Computed values

bare NiAl(110), ordered monolayer of the phosphonic acid C8H19O3P (R-PO(OH)2 → RPO3H* + ½ H2, R = octyl), 3.46 molecules per nm², 2 per cell
functional: rev-vdW-DF2
tail gauche bond count: 0 per cell
mean number of adsorbate–substrate bonds: 2 per molecule
avg. bond length, adsorbate O to substrate Al: 1.90 Å